According to rev-vdW-DF2, adsorbed C2H4 on Ir(111) with preadsorbed CO at 3.9 per nm² (supercell area of 1.03 nm²) has a shortest bond from adsorbate C to surface Ir of 2.16 Å, a C-H bond length within the adsorbate of 1.10 Å and a C-C bond length within the adsorbate of 1.49 Å.